DFT results

compound  symmetry  case  method  remark  result
SnSbAs2  R3m  Al substituting for Sn, 1 in 7  rVV10  -  density of states N(E) averaged over approximately EF ± 0.4 eV 0.437 states/eV per atom
LaScZn2  P4/mmm  Hf substituting for La, 1 in 8  HSE06  -  density of states N(E) averaged over approximately EF ± 0.4 eV 0.712 states/eV per atom
Ba2InTe4  P21/m  (100) surface, 7.8 Å film  SCAN+rVV10  doubtful  WF 4.55 eV
Cs2VF2Br4  I4/mmm  -  HSE06  -  V/N 34.7 Å³ per atom
YPd7  Fm-3m, no. 225  -  PBEsol  doubtful  density of states N(E) averaged over approximately EF ± 0.4 eV 1.070 states/eV per atom
CaMg2S3  P-3m1  neutral Mg interstitial, 24-atom cell  TASK  doubtful: the moment doesn't fit the electron count, so bands are partly filled on this k-mesh  total spin magnetic moment of the cell 1.889 μB; maximum local spin moment 0.151 μB
Mg2IrAl3  P6_3/mmc, no. 194  -  HSE06  -  theoretical electronic band gap 0.00 eV
Zr2TiRuN4  P21/m  (010) surface, 6.4 Å film  PBEsol  -  surface energy γ 2.54 J/m²